First-principles data

H atom transfer from adsorbed SiHF3 to the Si-terminated (112) surface of tetragonal MoSi2, leaving SiF3*; RPBE//rev-vdW-DF2 (remark: not checked against measurements); reaction energy (each species adsorbed separately): -0.99 eV
CH_ad → Cad + H_ad on the (111) surface of Cu; optB88-vdW//rev-vdW-DF2 (remark: not checked against measurements); reaction energy (each species adsorbed separately): 1.30 eV
cyclo[CH2CH2CH2CH2CH2]* ⟶ cyclo[CH2CH2CH2CH2CH]* + H* on CoSi2(111) with Si termination; r2SCAN+rVV10//rev-vdW-DF2 (remark: not checked against measurements); reaction energy (each species adsorbed separately): -0.39 eV
a-SiO2 with an OH site density of 4.1 sites/nm², reaction [C2H3O2]* + Hf(MeCp)2Me2 → Me* + [C2H3O2]Hf(MeCp)2Me (Hf(MeCp)2Me2 = dimethylbis(methylcyclopentadienyl)hafnium) at a full inhibitor layer of acetic acid (bound by AcOH + OH* → C2H3O2* + H2O; 3.4 per nm²), in-plane cell area 1.45 nm²; HSE06-D3(BJ)//r2SCAN+rVV10 (remark: not checked against measurements; one patch of a glass that a learned potential made; the separated products may be too high; the slab has a lower form); reaction energy (from the separated reactants to the separated products): -0.31 eV
amorphous HfO2 with 6.7 OH sites per square nanometer on which Ru(dmbd)(CO)3 has released CO to leave adsorbed Ru(dmbd)(CO)2, reaction Ru(dmbd)(CO)2* + H2 → Ru(dmbd)(CO)(H2)* + CO, in-plane cell area 1.19 nm²; r2SCAN+rVV10 (remark: not checked against measurements; one patch of a glass that a learned potential made; the precursor's own reaction is doubtful); reaction energy (from the separated reactants to the adsorbed products): 1.09 eV; reaction energy (from the separated reactants to the separated products): 1.39 eV; desorption energy of the gaseous product: 0.30 eV
H-covered Si(001)-(2×1) with rebonded SB step edges, apart from the reacting sites, reaction GeH3* + H* → GeH2* + H2(g) (elimination from an adsorbed fragment; the group's H leaves with the other site's H, and its Ge atom bonds to that site) at two neighbouring rebonded atoms at a step's foot (Si-GeH3 and Si-H), in-plane supercell area 4.73 nm²; HSE06-D3(BJ)//r2SCAN+rVV10 with a CCSD(T) cluster correction (remark: not checked against measurements); reaction energy (to the separated products): 1.18 eV; reaction energy (to the adsorbed products, before desorption): 1.11 eV; desorption energy of the gaseous product: 0.07 eV
loss of one H atom from adsorbed COOH to the W(110) surface, leaving CO2* and H*; RPBE//rev-vdW-DF2 (remark: not checked against measurements); reaction energy (each species adsorbed separately): -0.72 eV
elementary step AlH(CH3)2F* → AlH(CH3)2* + F* at the Al/Ir-terminated (110) surface of IrAl; rev-vdW-DF2 (remark: this method puts whole depositions too far uphill; a bond is so stretched that an adsorbate may be little more than its pieces); reaction energy (each species adsorbed separately): 0.99 eV
SiCl3N(CH3)2* → N(CH3)2* + SiCl3* on Si-terminated RhSi(011) (MnP type, lattice parameters b < a < c); r2SCAN+rVV10//rev-vdW-DF2 (remark: not checked against measurements); reaction energy (each species adsorbed separately): -0.67 eV
the reaction CHC* + O* → C2* + OH* on Ni(111); optB88-vdW//rev-vdW-DF2 (remark: not checked against measurements); reaction energy (each species adsorbed separately): 0.72 eV
a-Al2O3 with an OH site density of 7.2 sites/nm², reaction Mo(MeCp)(CO)2(NO) → Mo(MeCp)(CO)(NO)* + CO (Mo(MeCp)(CO)2(NO) = dicarbonyl(methylcyclopentadienyl)(nitrosyl)molybdenum) at a full inhibitor layer of bis(dimethylamino)dimethylsilane (bound by SiMe2(NMe2)2 + H* → SiC4H12N* + C2H7N; 1.8 per nm²), in-plane cell area 1.11 nm²; rev-vdW-DF2//r2SCAN+rVV10 (remark: not checked against measurements; one patch of a glass that a learned potential made; the slab has a lower form); reaction energy (from the separated reactants to the adsorbed products): 1.01 eV; reaction energy (from the separated reactants to the separated products): 1.16 eV
amorphous Si3N4 with 4.3 NH2 and 4.3 NH per nm², reaction [C5H7O2]* + TiCl4 → Cl* + [C5H7O2]TiCl3 at a full inhibitor layer of acetylacetone (enol) (bound by Hacac + NH2* → C5H7O2* + NH3; 3.4 per nm²), 1.16 nm² cell; r2SCAN+rVV10 (remark: not checked against measurements; its edge-sharing tetrahedra may be unusually reactive; one patch of a glass that a learned potential made; the slab has a lower form); reaction energy (from the separated reactants to the adsorbed products): -1.24 eV; reaction energy (from the separated reactants to the separated products): -0.28 eV
the reaction CH3N* → CH2N* + H* on Si-terminated Mo5Si3(110); rev-vdW-DF2 (remark: not checked against measurements); reaction energy (each species adsorbed separately): 0.28 eV
elementary step CH3C(CH)N* → CH3C(C)N* + H* at the Al/Ni-terminated (110) surface of NiAl; rev-vdW-DF2 (remark: not checked against measurements); reaction energy (each species adsorbed separately): 0.48 eV
loss of one F atom from adsorbed CF3CO to the Ru(0001) surface, leaving CF2CO* and F*; r2SCAN+rVV10//rev-vdW-DF2 (remark: not checked against measurements); reaction energy (each species adsorbed separately): -0.59 eV
SiI2OCH3* → SiIOCH3* + I* on the Si-terminated NbSi2(10-12) surface; optB88-vdW//rev-vdW-DF2 (remark: not checked against measurements; the surface itself rearranges); reaction energy (each species adsorbed separately): -0.38 eV